Calculated properties

According to DFT (LDA), pentamagnesium digallide (C2/c) has a calculated band gap of 0.00 eV.
At the MS2 level, the point defect Cd(Al) (next to 8 Al and 4 W) in AgAl8Ti2W (P4mm) (substituted fraction x = 1/16) (remark: doubtful: a missing or small moment may come from starting with too little spin, or none) shows a net spin moment of the cell of 0.024 μB and a largest spin moment on one atom of 0.006 μB.
At the optPBE-vdW level, the neutral point defect Vac(U) in uranium antimonide (Fm-3m) (supercell size: 32 atoms, chemical potential limit: Sb-rich) (remark: doubtful: it includes the strain energy of another functional's geometry) shows a formation energy of 0.67 eV.
According to BEEF-vdW, the point defect Zn(Ag) in AgAuZr6 (Pm-3) (substituted fraction x = 1/4) has a density of states within about 0.4 eV of the Fermi level of 1.128 states/eV per atom.
At the MACE-MPA-0 (machine-learned potential) level, a (110)-oriented C4NbTaTi2 surface (P4mm) (11.0 Å slab) shows a surface energy of 1.95 J/m2.
At the hybrid DFT (HSE06) level, the point defect Y(Sr) in strontium orthostannate (P42/ncm) (substituted fraction x = 1/8) shows a substitution energy of 0.25 eV.
At the r2SCAN-L level, a (110)-oriented fluorite protactinium dioxide surface (3.8 Å slab) shows a work function of 2.32 eV.
According to r2SCAN-L, H2I4KRb (I422) has a formation energy of -0.96 eV/atom.
According to DFT-PBEsol, Ga4N3As (Cm) has a volume of 13.8 Å³/atom.
At the mBEEF level, the neutral point defect Vac(Zr) (next to 4 Se and 2 Te) in Se5Te3Ti2Zr2 (P1) (36-atom supercell, referenced to the pure elements) (remark: doubtful: it includes the strain energy of another functional's geometry) shows a formation energy of 5.29 eV.
At the r2SCAN+rVV10 level, a (100)-oriented Mo4Zr surface (I4/m) (7.2 Å slab) shows a density of states within about 0.2 eV of the Fermi level of 0.822 states/eV per atom.
According to DFT (LDA), Rh5Zn (P4/mmm) has a calculated band gap of 0.00 eV.
At the DFT-PBEsol level, La6Ag5Al (Cmmm) shows a lowest optical phonon at the zone centre (negative if imaginary) of 13.06 cm⁻¹.
According to PET-OMAD-S (machine-learned potential), Ca2Pt2In3Sn (Cm) has a bulk modulus of 73 GPa.
At the DFT-PBEsol level, the neutral point defect Vac(Mg) in CMgTi2 (P63/mmc) (32-atom supercell, referenced to the pure elements) shows a formation energy of 1.73 eV.
According to DFT (r2SCAN), the (100) surface of LaFeCN (P4/nmm) (7.2 Å film) has a surface energy of 1.80 J/m2.